gallium(III) phosphide (GaP) (space group F4̄3m), Ga-site As in the core of the 30° Ga-core Shockley partial, Burgers vector 1/6⟨112⟩, line along ⟨110⟩, glide plane (111), core structure: glide set, with its core atoms paired along the line, one defect per 15.4 Å of line
functional: DFT (r2SCAN)
distance from As to its nearest atom (in the bulk, charge +1): 2.44 Å
Löwdin charge of As (in the bulk, charge +1): 0.32 e
Hirshfeld moment of As (in the bulk, charge +1): 0.10 μB

boron nitride (BN) (space group F4̄3m), substitutional As on the N site at a perfect screw dislocation, Burgers vector 1/2⟨110⟩, line along ⟨110⟩, lowest-energy core found, one defect per 10.2 Å of dislocation line
functional: DFT (r2SCAN)
distance from As to its nearest atom (at the core, charge 0): 1.78 Å
Löwdin charge of As (at the core, charge 0): 0.68 e
distance of its best site from the core's centre (charge 0): 2.5 Å
excess Voronoi volume of its best site in the clean core (charge 0): 4.9 %